Simulation summary

crystal & space group & method & frequency of the lowest Γ-point optical mode (negative values denote imaginary frequencies) [cm^-1] \\
\hline
zirconium titanium vanadium nitride ZrTiVN$_3$ & P3m1 & MACE-MPA-0 (machine-learned potential) & 111.6 \\